Calculations on HfZr2MoC4 (#12) with v2-sregTM yield a mean density of states in a window of roughly ±0.2 eV centred on EF of 0.336 states/eV per atom.
Calculations on YZnGa3(100) surface (#107) (6.2 Å thick film) with LDA (remark: doubtful) yield a mean density of states in a window of roughly ±0.2 eV centred on EF of 0.600 states/eV per atom.
Calculations on the (10-10) surface of Ta2Co3Sn (P63/mmc) (4.3 Å film) with r2SCAN+rVV10 yield a mean density of states in a window of roughly ±0.2 eV centred on EF of 0.991 states/eV per atom.
Calculations on Nb6MoCr(100) surface (#139) (4.5 Å thick film) with HSE06 (remark: doubtful: the cells may be in different spin or electronic states, so their differences needn't come from the stated change) yield a mean density of states in a window of roughly ±0.2 eV centred on EF of 1.024 states/eV per atom.
Calculations on η-AuSn4(010) surface (#68) (17.6 Å thick film) with HSEsol (remark: doubtful) yield a mean density of states in a window of roughly ±0.2 eV centred on EF of 0.454 states/eV per atom.
With LDA, we obtain for Co5Ni(10-10) surface (#189) (14.8 Å thick film) a mean density of states in a window of roughly ±0.2 eV centred on EF of 1.051 states/eV per atom, a spin polarization near EF of -74.00 % and a largest atomic spin magnetic moment of 1.849 μ_B.
Calculations on CrAs2 (#12) with PBEsol yield a mean density of states in a window of roughly ±0.2 eV centred on EF of 0.460 states/eV per atom.
With PBEsol, we obtain for Fe2Co2PtNi(10-10) surface (#164) (10.5 Å thick film) a mean density of states in a window of roughly ±0.2 eV centred on EF of 0.774 states/eV per atom, a spin polarization near EF of -53.57 % and a largest atomic spin magnetic moment of 2.971 μ_B.
With HSEsol, we obtain for Rh5In6(001) surface (#71) (13.6 Å thick film) a mean density of states in a window of roughly ±0.2 eV centred on EF of 0.323 states/eV per atom.
Calculations on Cu2Ni3Sn2 (#8) with HSE06 yield a mean density of states in a window of roughly ±0.2 eV centred on EF of 0.438 states/eV per atom.
Calculations on HfB(001) surface (#63) (6.4 Å thick film) with HISS yield a mean density of states in a window of roughly ±0.2 eV centred on EF of 0.345 states/eV per atom.
Calculations on YCu4As2(001) surface (#136) (9.7 Å thick film) with r²SCAN yield a mean density of states in a window of roughly ±0.2 eV centred on EF of 0.337 states/eV per atom.